First-principles data

| Crystal | Space group | Case | Theory | Remark | Result |
|---|---|---|---|---|---|
| GaAl7N8 | Cm | Fe on Ga's site, an ordered alloy | r2SCAN with HSE06 band edges | such peaks were too low in GaN; this method missed its lab check on levels | PL band maximum ħω_max for radiative capture of a VBM hole in charge state -1 3.06 eV |
| α-cristobalite SiO<sub>2</sub>(101) with single silanols (one OH per surface Si) at 4.9 per nm² | - | reaction O-Hf(C5H5)2Cl* + H2O → O-Hf(C5H5)2(OH)* + HCl (co-reactant's ligand exchange; following O-H* + HfCp2Cl2 → O-Hf(C5H5)2Cl* + HCl; the grafted Hf is bonded to one O of the surface), 1.63 nm² supercell | HSE06-D3(BJ)//r2SCAN+rVV10 | r2SCAN+rVV10 missed its lab check on barriers; a higher saddle may lie on the way | activation energy from the adsorbed state 1.25 eV; ΔE<sub>TS</sub> with reactants at infinite separation as reference 0.54 eV; reverse activation barrier with an intermediate as starting state 0.50 eV; overall energy barrier including desorption (largest rise from any state to a later one) 1.33 eV |
| clean Co(0001) surface | - | reaction Hf(NMe2)4 → Hf(NMe2)3* + NMe2* (Hf(NMe2)4 = tetrakis(dimethylamido)hafnium) at a full inhibitor layer of acetylacetone (enol) (bound by Hacac → C5H7O2* + ½ H2; 2.7 per nm²), surface cell area 1.47 nm² | rev-vdW-DF2//r2SCAN+rVV10 | not checked against measurements; a structure isn't fully relaxed; from a constrained structure, not a true saddle | ΔE‡ relative to the separated reactants 3.11 eV; activation barrier from the adsorbed state 3.72 eV |
| interstitial H near the interface of amorphous Al2O3 on amorphous InGaZn4O7 | - | 4.4 Å into the amorphous InGaZn4O7 from interface 2, bonded to 1 O at charge +1, bonded to 1 In + 1 Zn at charge -1 | DFT-r2SCAN | one site in one model; one charge is only metastable; the glass itself may hold the carrier; its depth differs with its charge; the same calculation in HSE06 missed its lab check | E(+1/-1) − E<sub>V</sub>, with E<sub>V</sub> of amorphous InGaZn<sub>4</sub>O<sub>7</sub> 2.10 eV |
| amorphous indium gallium zinc oxide with an atomic ratio of In:Ga:Zn = 1:1:2 | - | O atom (bonded to 2 Ga and 1 Zn; to 1 In, 2 Ga and 1 Zn without the defect; 2.76 Å from the defect) at interstitial H (charge -1; as a hydroxyl; nearest metals Ga at 2.4 Å, In at 2.6 Å, Zn at 2.9 Å, Ga at 3.1 Å and Ga at 3.3 Å) | DFT-r2SCAN | not checked against measurements; a learned potential made the glass; metals trap two of the electrons, and in HSE06 such forms are almost never as stable as charge +1; includes a lasting rearrangement of the glass; without the cell's charged background, about 0.2 eV higher per unit of positive charge; with the core hole its sign may differ | initial-state oxygen 1s core-electron binding energy minus its mean value in the film without defects 0.24 eV; O 1s binding energy shift without final-state effects, relative to the same atom in the absence of the defect -0.54 eV |
| W (wolfram) | Im-3m | Pt solute substituting for W at the edge dislocation with Burgers vector 1/2⟨111⟩, b = 1/2⟨111⟩, line direction ⟨112⟩, slip plane (110), defect spacing of 7.7 Å along the line | DFT-PBEsol | the same calculation in r2SCAN missed its lab check | defect–dislocation binding energy, positive for attraction 1.46 eV |
| zinc-blende GeSi | - | Se substitutional on Ge (Se<sub>Ge</sub>), modeled as ordered, charge state q = +2 | DFT-r2SCAN | - | direction-independent on-site spring constant k of selenium 7.0 eV/Å² |
| single Y atom on a freestanding h-BN sheet, one layer thick, with a divacancy | - | - | r2SCAN+rVV10 | not checked against measurements; leaving the opening costs more | energy barrier for passing through the monolayer from the landing site 2.09 eV |